DFT results

A substitutional Bi impurity at the Sn site in a sheet of SnTeS4 (1 in 12) was studied in r²SCAN (remark: doubtful), where its net spin moment of the cell equals 1 μB.
Within r²SCAN+D3(BJ), a substitutional Br impurity at the S site in monoclinic Cu2ZnSiS2Te2 (C2, monoclinic) (1 in 8) is found to have a substitution energy of 1.62 eV.
Ni4Cu3 (I4/mmm) was studied in EAM (force field), where its volume equals 11.3 Å³ per atom.
Within HSE, the (11-20) surface of V2GaC (P63/mmc) (5.8 Å film) (remark: doubtful: it includes the strain energy of another functional's geometry) is found to have a surface energy of 2.78 J/m².
Sr2Ag2ZrSe3S2 (C2/m) was studied in GGA-PBEsol, where its calculated band gap equals 0.00 eV.
Within GGA-PBEsol, a substitutional Se impurity at the S site (site 3 of 5) in rhombohedral magnesium lead tin sulfide MgPb2Sn2S5 (R3m, rhombohedral) (1 in 15) is found to have a calculated gap between filled and empty levels of 0.000 eV.
Within HSE, a hexagonal La-Ru compound LaRu(11-20) slab (P63/mmc, hexagonal) (7.3 Å film) (remark: doubtful: it includes the strain energy of another functional's geometry) is found to have a surface energy of 1.23 J/m².
orthorhombic Pt-Pd compound Pt4Pd3 (Immm, orthorhombic) was studied in GGA-PBEsol (remark: without LO-TO splitting), where its highest zone-center phonon frequency equals 211 cm⁻¹.
Experimentally, bulk SnS (orthorhombic distorted rocksalt) has a band gap of 1.1 eV. Within HISS, a tetragonal stannous sulfide(100) slab (I4/m, tetragonal) (11.1 Å film) is found to have a calculated band gap of 2.04 eV.
The (11-20) surface of CaCuSb (P63/mmc) (6.6 Å film) was studied in GGA-PBEsol, where its surface energy equals 1.02 J/m².
The (110) surface of Ba2Sr2Zn (I4/mmm) (8.7 Å film) was studied in r²SCAN, where its mean distance to the nearest neighbour equals 3.752 Å, its distance between the film's outermost nuclei equals 5.946 Å and its shortest distance between two atoms equals 3.346 Å.
monoclinic Au-Ag-In compound Au5Ag4In6 (Cm, monoclinic) was studied in v2-sregTM, where its density of states within about 0.4 eV of the Fermi level equals 0.359 states/eV per atom.